Simulation summary

C14H9IN4O2 (P21) by r2SCAN+rVV10 => occupation n_2p per C atom 2.8, occupied C 2p band centre relative to the VBM -5.15 eV, occupation n_1s per H atom 0.7, occupied H 1s band centre relative to the VBM -6.23 eV, occupation n_2p per O atom 4.3, occupied O 2p band centre relative to the VBM -4.25 eV
Y4CTeSe2 (P2/m) by r2SCAN meta-GGA => imaginary part of the dielectric constant due to interband transitions at 0.5 eV 26, imaginary part of the dielectric constant due to interband transitions at 0.75 eV 11, imaginary part of the dielectric constant due to interband transitions at 1 eV 10, imaginary part of the dielectric constant due to interband transitions at 1.25 eV 5.6, imaginary part of the dielectric constant due to interband transitions at 1.5 eV 5.6, imaginary part of the dielectric constant due to interband transitions at 2 eV 5.1